Computed values

r²SCAN+rVV10 predicts that a surface O atom (bonded to H and 2 Hf; donating an H bond to O; 0.4 Å below the adsorbate-free surface's top heavy atom) beside reacted ClF3 (split into ClF (with no bond to the surface) and 2 × F (on Hf)) on aminated monoclinic HfO₂(001) slab with 3.8 NH₂ and 3.8 OH per nm², both in bridge sites (0.95 nm⁻² coverage) (remark: the surface is metastable, as it has a lower form; other products may be lower) has a length of the O–H bond of 0.97 Å, a minimum O–Hf bond length of 2.12 Å, a distance from O to its farthest bonded Hf neighbor of 2.14 Å and a H···O distance of the donated hydrogen bond of 1.78 Å.

r²SCAN+rVV10 predicts that a surface O atom (bonded to H and Zr; accepting an H bond from O; 0.4 Å above the adsorbate-free surface's top heavy atom) beside reacted dicobalt hexacarbonyl tert-butylacetylene (rearranged) on hydroxylated monoclinic ZrO2(-111), with 4.5 bridging OH per nm² (coverage 0.75 per nm²) (remark: other products may be lower) has a length of the O–H bond of 0.96 Å, a length of the O–Zr bond of 2.04 Å and a hydrogen-bond distance to the H of the donor O–H group of 2.20 Å.

RPBE at r²SCAN's lattice gives O on As's site next to interstitial H in zinc-blende GaAs [F-43m] (charge +2, Cs symmetry) a length of the O–H bond at the defect center in a supercell of 64 lattice sites with single-k-point sampling of 0.979 Å.

r²SCAN+rVV10 predicts that a surface O atom (bonded to H and 2 Zn; accepting an H bond from O; 0.1 Å above the adsorbate-free surface's top heavy atom) beside intact adsorbed SiH2I2 on hydroxylated w-ZnO(0001) with a bridging OH coverage of 5.6 nm⁻² (0.92 nm⁻² coverage) (remark: the slab has an unscreened polarization field; at best metastable, as a reacted form is lower; a bond of the surface opens) has a length of the O–H bond of 0.96 Å, a minimum O–Zn bond length of 2.10 Å, a distance from O to its farthest bonded Zn neighbor of 2.12 Å and a hydrogen-bond distance to the H of the donor O–H group of 1.58 Å.

r²SCAN+rVV10 predicts that a surface O atom (bonded to H, and to Si of the adsorbate; donating an H bond to O; 1.4 Å above the adsorbate-free surface's top heavy atom) beside reacted SiF2 (turned into F2HOSi (with OH from the slab, on Si)) on (OH + H)/Si(100)-(2×1) (one pair per dimer, all OH on one side of the row) (0.85 nm⁻² coverage) (remark: the surface is metastable, as it has a lower form; other products may be lower) has a length of the O–H bond of 0.97 Å, a r(O_surf–Si_ads) of 1.61 Å and a H···O distance of the donated hydrogen bond of 1.86 Å.

r²SCAN+rVV10 predicts that an O atom (in C4H13N2OSi; bonded to H and Si; accepting an H bond from O, donating an H bond to O) of the adsorbed product of the step O-SiH(NMe2)2* + H2O2 → O-Si(NMe2)2(OH)* + H2O (earlier: SiH(NMe2)3 binds at O-H and loses NMe2 as HNMe2) on silanol-terminated SiO₂ (α-cristobalite, (101) face) with 4.9 single ≡Si–OH sites per nm² (0.61 nm⁻² coverage) (remark: the product may have lower forms) has a length of the O–H bond of 0.97 Å, a length of the O–Si bond of 1.65 Å, a hydrogen-bond distance to the H of the donor O–H group of 1.65 Å, a H···O distance of the donated hydrogen bond of 2.19 Å and a vertical distance above the highest heavy atom of the adsorbate-free surface of 1.3 Å.

r²SCAN+rVV10 gives a surface O atom (bonded to H and 2 Al, and to Al of the adsorbate; 0.1 Å above the adsorbate-free surface's top heavy atom) beside the adsorbed product of the step O-H* + O-AlEt2* → (O)2AlEt* + C2H6 (earlier: AlEt3 monomer binds at O-H and loses Et as C2H6) on hydroxylated α-Al₂O₃ (0001) facet with bridge-bonded OH at a surface concentration of 15.3/nm² (0.73 nm⁻² coverage) (remark: the product may have lower forms) a length of the O–H bond of 0.97 Å, a minimum O–Al bond length of 1.90 Å, a distance from O to its farthest bonded Al neighbor of 2.12 Å and a r(O_surf–Al_ads) of 1.88 Å.